{"compound": "IrAsTe", "space_group": "#29", "system": "uniaxial strain ε = -1.5% along [010]", "method": "TASK", "CBM effective mass [mₑ]": 0.84}
{"compound": "CsKPdSi2", "space_group": "#156", "system": "cell parameters taken from CsRbPdSi2", "method": "HSE12", "CBM effective mass [mₑ]": 0.36}